Task: estimate the rev-vdW-DF2 result for the reaction RhCp(CO)2* → RhCp(CO)* + CO* on Rh(111) precovered with 5.1 O per nm² (A = 1.57 nm²) (remark: this method missed its lab check on clean surfaces' barriers; the saddle has no imaginary mode on a rigid slab).
Answer: activation energy (E_a) relative to the adsorbed reactant state 0.07 eV, apparent activation energy relative to the gas-phase reactant -2.66 eV and ΔE_TS relative to the clean surface (gas-phase reference for both) 0.46 eV

Q: What does RPBE give for Rh_4 on TiN(111):O, with O in all sites of the next N layer (best structure from the search, no reaction with the substrate) (remark: the same calculation in r2SCAN+rVV10 missed its lab check; rests on an intact structure that is metastable against reacting with the surface; an idealized termination)?
A: The island binding energy per atom with respect to well-separated adatoms (> 0 if bound) is 1.11 eV, the single-atom removal energy, referenced to an isolated adatom on the surface is 2.43 eV, the E_form per atom (vs. bulk metal) is 2.27 eV, the average energy per atom needed to remove all atoms of the cluster from the surface to vacuum as free atoms is 2.71 eV and the energy to split into supported clusters of 2 and 2 atoms is 3.51 eV.